RPBE//rev-vdW-DF2 run on reaction Si2Cl6* → 2 SiCl3* on Si-terminated CoSi2(111) precovered with 3.4 (Cp) per nm², periodic surface cell of 1.49 square nanometres (remark: the layer rearranges into a higher form than its reference, and a lower one may exist; the search may have missed a lower arrangement of the layer; the barrier may be too low, as DFT didn't follow the whole path; DFT didn't follow the whole path; the reactant is unbound in this method, so this means little) finished: activation barrier relative to the adsorbed reactant = 4.84 eV